DFT results

1. BaRuInGa2 (space group P4/mmm, no. 123): r²SCAN calculated E_gap 0.0 eV